Ba3Sn2P4 [No. 14] was studied in strained cells' stresses (r2SCAN+rVV10), where its P-wave modulus (AMSET input) equals 77 GPa. Within strained cells' stresses (r2SCAN), ZnIn2SnP4 [No. 82] (temperature: 600, bands: hse06, carriers: holes, doping: 19) is found to have a P-wave modulus (AMSET input) of 122 GPa. Within strained cells' stresses (r2SCAN), Sc2WO6 [No. 136] is found to have a P-wave modulus (AMSET input) of 327 GPa. Sr-åkermanite (distrontium magnesium disilicate) was studied in strained cells' stresses (r2SCAN+rVV10), where its P-wave modulus (AMSET input) equals 164 GPa.